Calculated properties

Within MS-PBEl, Ag1 Li7 O4 in #215 (remark: doubtful: the cell and its end members may not have kept one structure) is found to have an excess enthalpy over a mechanical mixture of Fm-3m Li2O and Fm-3m Ag2O of 82.66 meV per atom.